First-principles data

## Ba2Pt3Zn6 (P31m), neutral Zn interstitial, 33-atom cell
r2SCAN results
largest displacement of a host atom: 2.196 Å

## La2NbO5 (I4/m), neutral F interstitial, 32-atom cell
r2SCAN results
largest displacement of a host atom: 0.193 Å

## BaSrZn2 (P4/mmm), neutral O interstitial, 32-atom cell
r2SCAN results
largest displacement of a host atom: 0.185 Å

## VB2F8 (No. 12), point defect Cu(i)[0], 33-atom supercell
r²SCAN+D3(BJ) results
largest displacement of a host atom: 1.176 Å